Calculated properties

Within r²SCAN on r²SCAN+rVV10 geometries, a surface O atom (bonded to Ga and In, and to Zn of the adsorbate; 2.2 Å below the adsorbate-free surface's top heavy atom) beside intact adsorbed ZnCl2 on non-crystalline InGaZnO4 carrying 6.9 OH per nm² of surface (coverage 0.86 per nm²) (remark: one small patch, and a learned potential made the glass; the surface is metastable, as it has a lower form; a bond of the surface opens) is found to have a net Bader charge of the oxygen atom in the ground state of -1.25 e and a q_Bader(O) with the core hole (hole charge included) of -0.78 e.
Within r²SCAN on r²SCAN+rVV10 geometries, a surface O atom (bonded to H and Si, and to Ta of the adsorbate; level with the adsorbate-free surface's top heavy atom) beside the adsorbed product of the step O-TaCl4* + SiH4 → O-TaHCl3* + SiH3Cl (earlier: TaCl5 binds at O-H and loses Cl as HCl) on silanol-terminated SiO2 (α-cristobalite, (101) face) with 4.9 single ≡Si–OH sites per nm² (coverage 0.61 per nm²) (remark: the product may have lower forms) is found to have a net Bader charge of the oxygen atom in the ground state of -1.47 e and a q_Bader(O) with the core hole (hole charge included) of -0.90 e.
A substitutional La impurity at the Zr site in monoclinic HZO (space group Pc, no. 7) (polar orthorhombic phase, Hf and Zr in alternate (001) planes, charge -1) was studied in r2SCAN, where its QTAIM charge of a single O atom 2.2 Å away from the defect centre equals -1.31 e, its QTAIM charge of a single O atom 2.3 Å away from the defect centre equals -1.33 e, its avg. Bader charge (4 O sites, 2.4 Å from defect center) equals -1.32 e, its QTAIM charge of a single O atom 2.5 Å away from the defect centre equals -1.33 e, its QTAIM charge of a single O atom 3.0 Å away from the defect centre equals -1.34 e and its QTAIM charge of a single O atom 3.5 Å away from the defect centre equals -1.33 e.
Within r2SCAN, a H interstitial next to a substitutional C impurity at the O site in alpha-aluminum oxide (space group R-3c, no. 167) (charge +3) is found to have a QTAIM charge of a single O atom 3.3 Å away from the defect centre of -1.68 e.
An O atom (in O2; bonded to O, and to As of the surface) of reacted O3 (split into O2 (on As and Ga) and O (on Ga)) on bare (110) face of GaAs (coverage 0.74 per nm²) was studied in r²SCAN on r²SCAN+rVV10 geometries (remark: other products may be lower; less sure, as electrons probably drifted into a level that the hole pulls down), where its q_Bader(O) with the core hole (hole charge included) equals -0.36 e and its extra electrons in the adsorbate's Bader volumes with the core hole relative to the ground state (overestimate of charge transfer) equals 0.77.
Within r²SCAN on r²SCAN+rVV10 geometries, an O atom (in C3H7O; bonded to C, and to Si of the surface) of reacted acetone (turned into C3H7O (with H from the slab, on Si)) on Si(100)-(2×1) with one OH and one H coadsorbed on each dimer in a non-alternating arrangement along the row (coverage 0.85 per nm²) (remark: other products may be lower) is found to have a net Bader charge of the oxygen atom in the ground state of -1.39 e, a q_Bader(O) with the core hole (hole charge included) of -0.81 e and an extra electrons in the adsorbate's Bader volumes with the core hole relative to the ground state (overestimate of charge transfer) of 0.22.
An O atom (in CO; bonded to C) of reacted W(CO)6 (split into C5O5W (on Mo and O) and CO (on Mo)) on half-monolayer (2×1) phase of O in triply coordinated sites on Mo(110) (coverage 0.89 per nm²) was studied in r²SCAN on r²SCAN+rVV10 geometries (remark: other products may be lower), where its net Bader charge of the oxygen atom in the ground state equals -1.13 e, its q_Bader(O) with the core hole (hole charge included) equals -0.74 e and its extra electrons in the adsorbate's Bader volumes with the core hole relative to the ground state (overestimate of charge transfer) equals 0.99.
A N interstitial in monoclinic gallium(III) oxide (charge +3) was studied in r2SCAN (remark: metastable, as the same atoms form a lower defect), where its QTAIM charge of a single O atom 3.0 Å away from the defect centre equals -1.30 e, its avg. Bader charge (2 Ga sites, 3.0 Å from defect center) equals 1.99 e, its avg. Bader charge (2 O sites, 3.4 Å from defect center) equals -1.29 e, its avg. Bader charge (2 O sites, 4.1 Å from defect center) equals -1.30 e and its QTAIM charge of a single Ga atom 4.1 Å away from the defect centre equals 1.96 e.
An O atom (in CO; bonded to C) of the adsorbed product of the step CoCp(CO)2 → Co(C5H5)(CO)* + CO* on bare (111)-oriented rhodium surface (coverage 1.01 per nm²) was studied in r²SCAN on r²SCAN+rVV10 geometries (remark: the product may have lower forms), where its net Bader charge of the oxygen atom in the ground state equals -1.13 e, its q_Bader(O) with the core hole (hole charge included) equals -0.74 e and its extra electrons in the adsorbate's Bader volumes with the core hole relative to the ground state (overestimate of charge transfer) equals 0.90.
Within r²SCAN on r²SCAN+rVV10 geometries, a surface O atom (bonded to H and 2 Hf; donating an H bond to O; 0.1 Å above the adsorbate-free surface's top heavy atom) beside reacted H2O (split into OH (on Hf) and H (on O)) on bare monoclinic-phase HfO2 (-111) substrate (coverage 0.76 per nm²) (remark: other products may be lower) is found to have a net Bader charge of the oxygen atom in the ground state of -1.36 e and a q_Bader(O) with the core hole (hole charge included) of -0.83 e.
Within r2SCAN, a substitutional Li impurity at the Zn site next to a substitutional Al impurity at the Zn site in zinc(II) oxide (charge 0) is found to have a QTAIM charge of a single O atom 1.1 Å away from the defect centre of -1.47 e, a QTAIM charge of a single O atom 2.1 Å away from the defect centre of -1.30 e, an avg. Bader charge (2 O sites, 2.4 Å from defect center) of -1.44 e, an avg. Bader charge (2 Zn sites, 2.7 Å from defect center) of 1.28 e, a QTAIM charge of a single Zn atom 2.8 Å away from the defect centre of 1.27 e and an avg. Bader charge (2 O sites, 3.1 Å from defect center) of -1.29 e.
A missing O atom in cubic scandia (charge +2, atom: O with 4 Sc at 2.00 to 2.34 Å, 2.7 Å from the defect) was studied in r2SCAN, where its net Bader charge on O in the ground state equals -1.40 e and its defect-induced change in the Bader charge on oxygen equals -0.02 e.
Within r2SCAN, a missing La atom next to a substitutional Si impurity at the La site in hexagonal lanthana (charge -2) is found to have a QTAIM charge of a single O atom 4.3 Å away from the defect centre of -1.40 e, a QTAIM charge of a single O atom 4.4 Å away from the defect centre of -1.40 e, a QTAIM charge of a single O atom 4.6 Å away from the defect centre of -1.42 e, a QTAIM charge of a single O atom 4.8 Å away from the defect centre of -1.37 e, a QTAIM charge of a single O atom 5.2 Å away from the defect centre of -1.40 e and a QTAIM charge of a single La atom 5.9 Å away from the defect centre of 2.07 e.
An O atom (bonded to Ru) of intact adsorbed RuO4 on Ir(111), with a quarter layer of O in fcc hollows (2×2) (coverage 0.98 per nm²) was studied in r²SCAN on r²SCAN+rVV10 geometries (remark: a bond of the surface opens), where its net Bader charge of the oxygen atom in the ground state equals -0.58 e, its q_Bader(O) with the core hole (hole charge included) equals -0.49 e and its extra electrons in the adsorbate's Bader volumes with the core hole relative to the ground state (overestimate of charge transfer) equals 0.95.
An O atom (bonded to Mo; accepting an H bond from N; one of 2 alike) of intact adsorbed MoO2Cl2 on AlN(0001) with its top Al layer fully capped by NH2 and NH3 in a 3:1 ratio (coverage 1.00 per nm²) was studied in r²SCAN on r²SCAN+rVV10 geometries (remark: the slab has an unscreened polarization field; less sure, as electrons probably drifted into a level that the hole pulls down), where its q_Bader(O) with the core hole (hole charge included) equals -0.56 e and its extra electrons in the adsorbate's Bader volumes with the core hole relative to the ground state (overestimate of charge transfer) equals 0.32.
A substitutional Pd impurity at the In site in bixbyite indium(III) oxide (space group Ia-3, no. 206) (charge +1, on the In site with 6 O at 2.18 Å, atom: O with 1 Pd at 2.03 Å and 3 In at 2.19 to 2.26 Å, 2.0 Å from the defect) was studied in r2SCAN, where its net Bader charge on O in the ground state equals -1.11 e and its defect-induced change in the Bader charge on oxygen equals 0.18 e.
Within r2SCAN, an O atom (bonded to 3 Hf at 2.04 to 2.14 Å; 4.7 Å into the monoclinic HfO2(001) from the electrode's outer plane) in a stack of monoclinic HfO2(001) slab confined between the (001) faces of two TaC electrodes (remark: one small model of the interface) is found to have a ground-state net Bader charge on the oxygen atom of -1.32 e and an electron accumulation on the atom upon its core ionization, counted over bands within approx. 1 eV of the Fermi level of 0.01.
Within r²SCAN on r²SCAN+rVV10 geometries, an O atom (bonded to O and Si of the surface) of reacted atomic O (turned into HO2 (with OH from the slab, on Si)) on OH/4H-SiC(0001) (1 OH on every top-layer Si) (coverage 1.02 per nm²) (remark: an idealized termination; other products may be lower) is found to have a net Bader charge of the oxygen atom in the ground state of -0.82 e.
Within r²SCAN on r²SCAN+rVV10 geometries, an O atom (in C6MoO6; bonded to C; 2.2 Å above the adsorbate-free surface's top heavy atom; one of 4 alike) of reacted Mo(CO)6 (turned into C6H2MoNO6 (with NH2 from the slab, on Si)) on amorphous Si3N4 surface with 4.3 NH2 and 4.3 NH groups per nm² (coverage 0.86 per nm²) (remark: one small patch, and a learned potential made the glass; the surface is metastable, as it has a lower form; other products may be lower) is found to have a net Bader charge of the oxygen atom in the ground state of -1.16 e, a q_Bader(O) with the core hole (hole charge included) of -0.69 e, an extra electrons in the adsorbate's Bader volumes with the core hole relative to the ground state (overestimate of charge transfer) of 0.11 and a CLS_max − CLS_min for O 1s over like atoms (initial state) of 0.06 eV.
N on O's site next to a vacancy of O in monoclinic ZrO2 (space group P21/c) (charge +1, on the O site with 3 Zr at 2.05 to 2.16 Å and the O site with 4 Zr at 2.15 to 2.27 Å, atom: O with 4 Zr at 2.04 to 2.32 Å, 4.1 Å from the defect) was studied in r2SCAN, where its net Bader charge on O in the ground state equals -1.33 e and its defect-induced change in the Bader charge on oxygen equals 0.03 e.
An O atom (bonded to C and Si; one of 2 alike) of intact adsorbed Si(OEt)4 on Ru(0001)-(2×2) with 0.25 ML of O in hcp sites (coverage 0.99 per nm²) was studied in r²SCAN on r²SCAN+rVV10 geometries (remark: the hole is probably overscreened in this small cell), where its q_Bader(O) with the core hole (hole charge included) equals -0.80 e and its extra electrons in the adsorbate's Bader volumes with the core hole relative to the ground state (overestimate of charge transfer) equals 0.31.
An O atom (bonded to 2 O, and to Ti of the surface) of intact adsorbed O3 on O/TiN(111) (1 ML in bulk-continuation N sites, 1/3 of the O present as OH) (coverage 1.08 per nm²) was studied in r²SCAN on r²SCAN+rVV10 geometries (remark: an idealized termination; at best metastable, as a reacted form is lower; a bond of the surface opens), where its net Bader charge of the oxygen atom in the ground state equals -0.12 e, its q_Bader(O) with the core hole (hole charge included) equals -0.12 e and its extra electrons in the adsorbate's Bader volumes with the core hole relative to the ground state (overestimate of charge transfer) equals 0.93.
Within r2SCAN, an O atom (bonded to 1 Ti at 1.90 Å and 2 Hf at 2.02 to 2.04 Å; 1.8 Å into the monoclinic HfO2(001) from the electrode's outer plane) in a stack of monoclinic HfO2(001) between Ti3AlC(001) electrodes (remark: one small model of the interface; the stack's own moments are left out) is found to have a ground-state net Bader charge on the oxygen atom of -1.37 e and an electron accumulation on the atom upon its core ionization, counted over bands within approx. 1 eV of the Fermi level of -0.01.